Simulation summary

Sr2SnS4 (Ama2)
functional: PBE
calculated least direct gap: 2.46 eV

rock-salt barium oxide (#225)
functional: evGW0
calculated band gap: 4.06 eV
measured: band gap = 4.0 eV (rocksalt)

hexagonal LaAuSn (#186)
functional: PBE
volume: 26.6 Å³/atom

orthorhombic NpCoB$_{4}$ (#65)
functional: r2SCAN
energy of formation: -0.53 eV/atom

trigonal potassium hexafluoroiridate(IV) (#164)
functional: a test of r2SCAN's magnetic order (no splitting calculated)
mean altermagnetic splitting in HSE06: 0.000 eV

monoclinic nickel oxyhydroxide (#4)
functional: r2SCAN+U
largest atomic moment: 1.03 μB
magnetisation: 0.35 T
size of the spin polarisation at Fermi level: 100 %
lead of parallel spins over the best other order: 11 meV per magnetic atom

TiV2Ni4Pt3 (Cm)
functional: r2SCAN
density: 12.51 g/cm³
cohesive energy: 5.47 eV/atom
states at Fermi level: 0.541 per eV per atom

orthorhombic Na$_{2}$FeO$_{3}$ (#36)
functional: r2SCAN
magnetisation: 0.00 T
lead of parallel spins over the best other order: -82 meV per magnetic atom

rhombohedral CaCu$_{4}$P$_{2}$ (#166)
functional: PBE
volume: 15.1 Å³/atom

monoclinic Zn$_{3}$PBr$_{3}$ (#6)
functional: r2SCAN+rVV10
volume: 25.5 Å³/atom

rhombohedral potassium hexafluoroantimonate (#166)
functional: r2SCAN0
calculated band gap: 9.13 eV

trigonal VPdP$_{8}$ (#163)
functional: r2SCAN
net moment: 0.10 μB/atom

hexagonal LuHCl$_{2}$ (#194)
functional: rev-vdW-DF2
density: 5.55 g/cm³

cubic GdMgCu$_{2}$ (#225)
functional: PBE
energy of formation: -0.19 eV/atom

hexagonal YCoNi$_{4}$ (#191)
functional: r2SCAN
density: 7.90 g/cm³
energy above competing phases: 24 meV/atom
cohesive energy: 4.82 eV/atom
states at Fermi level: 0.79 per eV per atom

rhombohedral GdYZr$_{3}$N$_{5}$ (#160)
functional: r2SCAN
volume: 13.0 Å³/atom